Calculated properties

[HSE06] tetragonal AlZr₄ (I4/m, No. 87), (110) surface plane, 5.0 Å film: E_vac − E_F = 3.28 eV